Computed values

A W atom (in C10H24N3W; bonded to 3 N, and to N of the surface) of the adsorbed product of the step W(NtBu)2(NMe2)2 → W(NtBu)2(NMe2)* + NMe2* on pristine TiN (100) facet (coverage 0.86 per nm²) was studied in r²SCAN+rVV10 (remark: the product may have lower forms), where its shortest bond length W-N equals 1.78 Å, its longest bond length W-N equals 2.15 Å, its bond length W-N (to the surface) equals 2.07 Å and its height above the adsorbate-free surface's top heavy atom equals 2.1 Å.